Computed values

tetragonal (P42/nmc) HfO2 with Ta on 12.5% of the cation sites and compensating vacancies on 3.12% of the cation sites, stress-free, one quasi-random Hf27Ta4O64 cell
functional: DFT-LDA
remark: not checked against measurements; the tetragonal cell is distorted, and is tetragonal only on average
calculated band gap (counting any defect levels): 3.68 eV

the 180° domain wall on (31-40) in wurtzite CdS, an IDB* with a kink every 3½ cells, whose step moves those kinks, at -3% biaxial strain across the polar axis
functional: HSE06 on r2SCAN+rVV10 geometries
remark: not checked against measurements; small changes of the gap are unreliable
calculated band gap (of a single domain, on the supercell's k-mesh): 2.11 eV
calculated band gap (with the walls, on the supercell's k-mesh): 2.15 eV
valence band edge relative to a single domain's: 0.02 eV
conduction band edge relative to a single domain's: 0.06 eV

5-layer stack of MoS2 in AbA CaC BcB AbA BaB stacking, stacking notation starts at the bottom, capitals mark anions
functional: HSE06 on r2SCAN+rVV10 geometries
remark: not checked against measurements
calculated band gap: 1.47 eV

planar-constrained hexagonal h-AlN with 16.7% of the cations replaced by Lu, cell and ions relaxed to zero stress, single Al40Lu8N48 SQS cell
functional: HSE06 on r2SCAN+rVV10 geometries
remark: this method missed its lab check
calculated band gap (counting any defect levels): 3.60 eV

zinc blende Al0.75Sc0.25N with In on 8.33% of the cation sites, stress-free, one quasi-random Al32Sc12In4N48 cell
functional: HSE06 on r2SCAN+rVV10 geometries
remark: this method missed its lab check
calculated band gap (counting any defect levels): 4.08 eV

planar-constrained hexagonal h-GaN with 33.3% of the cations replaced by Yb, cell and ions relaxed to zero stress, single Ga32Yb16N48 SQS cell
functional: DFT (PBEsol)
remark: the same calculation in HSE06 missed its lab check; 4f levels left out
calculated band gap (counting any defect levels): 1.11 eV

180° (100) wall between ferroelectric domains of Pca21 orthorhombic HfO2, with the tetragonal pattern reversed and the polar layers in register
functional: r2SCAN+rVV10
remark: not checked against measurements
calculated band gap (of a single domain, on the supercell's k-mesh): 4.98 eV
calculated band gap (with the walls, on the supercell's k-mesh): 4.99 eV
valence band edge relative to a single domain's: -0.03 eV
conduction band edge relative to a single domain's: -0.02 eV

planar-constrained hexagonal h-GaN with 8.33% of the cations replaced by Sc, wz (0001) in-plane lattice, ε∥ = +1%, 1 SQS, Ga44Sc4N48
functional: HSE06 on r2SCAN+rVV10 geometries
remark: this method missed its lab check
calculated band gap (counting any defect levels): 3.10 eV

rock salt GaN with Mg on 25% of the cation sites and Ti on 25% of the cation sites, stress-free, one quasi-random Ga24Mg12Ti12N48 cell
functional: DFT-LDA
remark: the same calculation in HSE06 missed its lab check
calculated band gap (counting any defect levels): 1.10 eV

parallel bilayer of GaSe-type AlS on H-MoTe2 in AbA BccB stacking, stacking notation starts at the bottom, capitals mark anions, common in-plane lattice imposed on the layers
functional: optB86b-vdW
remark: not checked against measurements
calculated band gap: 0.71 eV

tetragonal (P42/nmc) Hf0.5Zr0.5O2 co-doped with La on 6.25% and Y on 6.25% of the cation sites, with compensating vacancies on 3.12% of the O sites, cell and ions relaxed to zero stress, single Hf14Zr14La2Y2O62 SQS cell
functional: HSE06 on r2SCAN+rVV10 geometries
remark: not checked against measurements
calculated band gap (counting any defect levels): 5.74 eV

polar orthorhombic HfO2 whose cation sites are 6.25% Y and 3.12% Ti, with 1.56% of the O sites vacant to compensate, zero stress, single Hf29Y2TiO63 SQS, lowest-energy unconstrained switching path found, 32 f.u. reversed
functional: HSE06 on r2SCAN+rVV10 geometries
calculated band gap (at the transition state): 4.86 eV

rock salt AlN with Mg on 8.33% of the cation sites and Ti on 8.33% of the cation sites, stress-free, one quasi-random Al40Mg4Ti4N48 cell
functional: HSE06 on r2SCAN+rVV10 geometries
remark: this method missed its lab check
calculated band gap (counting any defect levels): 2.41 eV

monoclinic (P21/c) HfO2 with V on 12.5% of the cation sites and compensating vacancies on 3.12% of the cation sites, stress-free, one quasi-random Hf27V4O64 cell
functional: DFT (PBEsol)
remark: not checked against measurements
calculated band gap (counting any defect levels): 2.06 eV

antipolar Pbca phase of Hf0.5Zr0.5O2 with 6.25% Ti substitution on the cation sublattice, εxx = εyy = -2% referred to the polar phase's (111) plane, this phase's own lowest-energy orientation, one SQS realization, Hf15Zr15Ti2O64
functional: DFT-LDA
remark: not checked against measurements
calculated band gap (counting any defect levels): 3.14 eV

charge-compensated Cd-doped HfO2, space group Pbcn (No. 60), 9.38% cation-site doping, 4.69% of O sites vacant, cell and ions relaxed to zero stress, single Hf29Cd3O61 SQS cell
functional: HSE06 on r2SCAN+rVV10 geometries
remark: not checked against measurements
calculated band gap (counting any defect levels): 4.46 eV